First-principles data

When a neutral Al vacancy (site 4 of 4) in InGa2Al4N7 [R3m] (42-atom cell) is calculated with optB88-vdW (remark: doubtful: the moment doesn't fit the electron count, so bands are partly filled on this k-mesh), the net spin moment of the cell is 2.75 μB and the largest spin moment on one atom is 0.505 μB.
When Cs2PdH4 [P42/mnm] is calculated with r²SCAN, the elastic constant C44 is 3.98 GPa, the Poisson's ratio (Hill average) is 0.327, the longitudinal speed of sound in a polycrystal is 2.303 km/s, the transverse speed of sound in a polycrystal is 1.168 km/s and the elastic Debye temperature is 134.2 K.
We ran SOGGA on the (110) CdZnTe₂ surface [Pmc2₁, no. 26] (7.7 Å thick) and found that its electron affinity is 3.59 eV.
We ran PBEsol on LaLuTa₂N₄O₂ [Fmm2, no. 42] and found that its formation energy is -2.00 eV per atom.
We ran PBEsol on Ga substituting for Ge in Ti4Co7Ge6 [Im-3m] (1 in 12) and found that its density of states within about 0.4 eV of the Fermi level is 0.706 states/eV per atom.
We ran HSE06 on LuTeH [P-6m2, no. 187] and found that its lattice constant a is 3.919 Å, its lattice constant c is 4.144 Å, its density is 9.146 g/cm³, its mean distance to the nearest neighbour is 2.531 Å and its shortest distance between two atoms is 2.263 Å.
We ran PBEsol on the (001) Ti₂MoGe₆ surface [C222, no. 21] (6.7 Å thick) and found that its surface energy is 1.72 J/m².
We ran SCAN+rVV10 on a two-dimensional (2D) nanosheet of HfZrS₂Se₂ [C2/m, no. 12] (5L) and found that its electron affinity is 5.25 eV.
We ran HSE06 on a sheet of Mo4TeSe2S5 and found that its energy of mixing from Mo2SeS3 and Mo2Te3Se as such sheets is -0.110 meV/atom.
We ran HSE06 on the (010) MgCu₂SiSSe₃ surface [Cm, no. 8] (7.9 Å thick) and found that its ionization energy is 6.30 eV.
We ran HSE06 on the (001) MoAl₂ surface [Cmcm, no. 63] (5.5 Å thick) and found that its density of states within about 0.2 eV of the Fermi level is 0.616 states/eV per atom.
When Cl substituting for Se (site 4 of 4) in KLaGeSe₄ [P2₁, no. 4] (substituted fraction x = 1/16) is calculated with HSE06, the calculated widest gap near the Fermi level is 1.803 eV and the calculated gap between filled and empty levels is 0.000 eV.
We ran HSE06 on the (100) AuAl₈ surface [I4/mmm, no. 139] (8.5 Å thick) and found that its work function is 3.86 eV.
We ran HISS on the (001) lanthanum cobalt oxide surface [Pnma, no. 62] (10.8 Å thick) and found that its largest spin moment on one atom is 1.898 μB.
When the (010) RuRh₂Co₂Al₅ surface [Cm, no. 8] (8.2 Å thick) is calculated with HSE06, the work function is 4.74 eV.
We ran r²SCAN on Sc₆ZrSe₈ [I4/mmm, no. 139] and found that its density of states within about 0.4 eV of the Fermi level is 0.570 states/eV per atom.
We ran HSE06 on Pd₂CuSn [Pmmm, no. 47] and found that its density of states within about 0.4 eV of the Fermi level is 0.379 states/eV per atom.
We ran PBEsol+SOC on LaMoO₄ [I4₁/amd, no. 141] and found that its magnetic moment is 0.16 μB per atom.
We ran r²SCAN on Se substituting for S in NiAs-type titanium(II) sulfide (substituted fraction x = 1/18) and found that its lattice constant a is 3.279 Å, its lattice constant c is 6.430 Å, its mean distance from the doped site to its 6 nearest neighbours is 2.565 Å and its change in volume per atom is 0.943 %.
When FePt₅Ni₆ [Immm, no. 71] is calculated with r²SCAN, the formation energy is -0.15 eV per atom.
We ran LDA on MgNiGa [P-62m] and found that its density of states within about 0.4 eV of the Fermi level is 0.486 states/eV per atom.
When the (110) Fe₄Pt surface [I4/m, no. 87] (4.6 Å thick) is calculated with PBEsol, the calculated band gap is 0.00 eV.
We ran PBEsol on a neutral Ge vacancy in YIr6Ge3Si [P-6m2] (33-atom cell, from the pure elements) and found that its formation energy is 3.40 eV.
We ran r2SCAN+SOC on In3Te [P4/mmm] and found that its formation energy is -0.09 eV per atom.